Calculated properties

Calculations on Sr<sub>2</sub>ZnCdO<sub>2</sub>Te<sub>2</sub> (No. 8) with GGA-PBEsol yield a bulk modulus B of 47 GPa.
With r²SCAN, we obtain for MoRuHg (No. 107) an enthalpy of formation of 0.27 eV/atom.
With r²SCAN, we obtain for Sr4ZnIn (P4/mmm) a c-axis resistivity–mean free path product of 23.23 10⁻¹⁶ Ω m².
Calculations on Na2TeF6 (P-31m) with HSE06 (remark: without LO-TO splitting) yield a highest optical phonon frequency at Γ of 527 cm⁻¹.
With HSE06, we obtain for Fe<sub>3</sub>Zn (No. 123) a density of states N(E) averaged over approximately E<sub>F</sub> ± 0.2 eV of 0.396 states/eV per atom, a spin polarization near the Fermi level of -45.98 % and a highest spin moment of any atom of 3.163 μ_B.
Calculations on MnNi<sub>2</sub>CuN (No. 123) with HSE06 (remark: not the ground state) yield a magnetization M of 1.02 μ_B/atom.
Calculations on Ta<sub>3</sub>NbAs<sub>4</sub>Se<sub>4</sub> (No. 6) with HSE06 yield an enthalpy of formation of -0.52 eV/atom.
Calculations on InAl4PSb4 (I-4) with BEEF-vdW yield a m<sub>e</sub>* of 0.08 m_0.
Calculations on RhP (Pnma) with WC yield a density of states N(E) averaged over approximately E<sub>F</sub> ± 0.2 eV of 0.460 states/eV per atom.
With rVV10, we obtain for CuSCO<sub>3</sub>F<sub>3</sub> (No. 148) a m<sub>e</sub>* of 0.98 m_0.
With BEEF-vdW, we obtain for CaTl<sub>2</sub>SnSe<sub>4</sub> (No. 121) (remark: without LO-TO splitting) a highest optical phonon frequency at Γ of 222 cm⁻¹.
Calculations on Cs2KInBr3Cl (Pm) with PET-OMAD-S (machine-learned potential) yield a bulk modulus B of 14 GPa.
With PET-OMat-S (machine-learned potential), we obtain for PbMg2CdZn2Se6 (Cm) an atomic volume of 27.3 Å³ per atom.
With AM05, we obtain for barium gallate (BaGa<sub>2</sub>O<sub>4</sub>) (No. 4) a computed direct gap E<sub>g</sub>,dir of 3.366 eV.
Calculations on Na<sub>2</sub>Bi<sub>2</sub>O<sub>2</sub>SSe (No. 99) with rev-vdW-DF2 yield a computed direct gap E<sub>g</sub>,dir of 1.333 eV.
With r²SCAN, we obtain for WAlO<sub>4</sub> (No. 65) (+1% (001) biaxial strain) a first-shell Al bond distance (max.) of 1.917 Å and an out-of-plane strain normal to (001) of -0.620 %.